Computed values

When In$_{4}$Sb$_{4}$SeS$_{3}$ (Cm) is calculated with vdW-DF-C09 (remark: doubtful: it includes the strain energy of another functional's geometry), the energy of mixing from InSbSe and InSbS in the Pm structure is -0.056 meV/atom.